First-principles data

Pb<sub>2</sub>CdS<sub>3</sub> [Immm], (001) in-plane biaxial strain of +4.5%
functional: PET-MAD-S 1.6 (machine-learned potential)
ΔE vs. the undeformed cell: 29.62 meV per atom
average in-plane normal stress (+ tensile, − compressive): 4.109 GPa

BaAu<sub>2</sub>O<sub>4</sub> [I4<sub>1</sub>/a], under uniaxial strain of +1.2% in the [001] direction
functional: r²SCAN
ΔE vs. the undeformed cell: 1.133 meV per atom
uniaxial stress (tension positive): 1.980 GPa

ordered Mg<sub>0.5</sub>Cd<sub>0.5</sub>S<sub>0.25</sub>Se<sub>0.75</sub> [P3m1], (11-20) in-plane biaxial strain of +1%
functional: r²SCAN
ΔE vs. the undeformed cell: 1.251 meV per atom
average in-plane normal stress (+ tensile, − compressive): 0.756 GPa

Rb2ZrClI3Br2 [Cm], +1% uniaxial strain along [001]
functional: vdW-DF3-opt2
ΔE vs. the undeformed cell: 0.231 meV per atom
uniaxial stress (tension positive): 0.208 GPa